ThPaSbTe (P4/nmm) | DFT-r2SCAN | calculated density: 10.57 g cm⁻³ | ΔE vs. competing phases: 96 meV atom⁻¹ | cohesive energy per atom: 5.19 eV atom⁻¹ | total density of states (TDOS) at EF: 0.58 per eV per atom
orthorhombic FePbCs4O6 (No. 38) | r2SCAN+U | calculated density: 5.88 g cm⁻³ | ΔE vs. competing phases: 60 meV atom⁻¹
triclinic In4B9Se9 (No. 2) | DFT-r2SCAN | calculated density: 3.68 g cm⁻³ | ΔE vs. competing phases: 129 meV atom⁻¹ | cohesive energy per atom: 4.28 eV atom⁻¹
trigonal GeAsSe (No. 164) | r2SCAN+rVV10 | calculated density: 5.50 g cm⁻³ | ΔE vs. competing phases: 49 meV atom⁻¹ | cohesive energy per atom: 3.43 eV atom⁻¹ | total density of states (TDOS) at EF: 0.03 per eV per atom [measured: GeAsSe (orthorhombic): density 5.03 g/cm³ (calculated from X-ray cell)]
Na4Sr(CN2)3 (Im-3m) | DFT-r2SCAN | calculated density: 2.45 g cm⁻³ | ΔE vs. competing phases: 24 meV atom⁻¹ | cohesive energy per atom: 4.79 eV atom⁻¹
triclinic Be2LiCsI3BrCl2 (No. 1) | r2SCAN+rVV10 | calculated density: 3.73 g cm⁻³ | cohesive energy per atom: 3.26 eV atom⁻¹
trigonal Bi2PTe3Br3 (No. 157) | rev-vdW-DF2 | calculated density: 6.02 g cm⁻³ | ΔE vs. competing phases: 40 meV atom⁻¹
Ho3Ni2TaO9 (P21/c) | r2SCAN+U | calculated density: 9.07 g cm⁻³
hexagonal AuTa2C (No. 194) | DFT-r2SCAN | calculated density: 16.10 g cm⁻³ | ΔE vs. competing phases: 33 meV atom⁻¹ | cohesive energy per atom: 7.23 eV atom⁻¹ | total density of states (TDOS) at EF: 0.48 per eV per atom
hexagonal BaAs (No. 189) | r2SCAN+rVV10 | calculated density: 4.93 g cm⁻³ | ΔE vs. competing phases: 1 meV atom⁻¹ | cohesive energy per atom: 3.95 eV atom⁻¹
monoclinic ZrSi2O6 (No. 15) | DFT-r2SCAN | calculated density: 3.50 g cm⁻³ | ΔE vs. competing phases: 58 meV atom⁻¹ | cohesive energy per atom: 6.79 eV atom⁻¹
orthorhombic TaGdO3 (No. 38) | DFT-r2SCAN | calculated density: 9.90 g cm⁻³ | ΔE vs. competing phases: 51 meV atom⁻¹ | cohesive energy per atom: 7.33 eV atom⁻¹